crystal & symmetry & method & result \\
\hline
vanadium ruthenium iridium oxide (VRu2IrO8) & #6 & DFT-LDA & mean separation ⟨d⟩ between ruthenium and its 6 closest neighbors 1.944 angstrom; mean separation ⟨d⟩ between vanadium and its 6 closest neighbors 1.910 angstrom \\
osmium ruthenium phosphide (OsRu3P8) & #12 & DFT (PBEsol) & mean separation ⟨d⟩ between ruthenium and its 6 closest neighbors 2.355 angstrom; mean separation ⟨d⟩ between osmium and its 6 closest neighbors 2.360 angstrom \\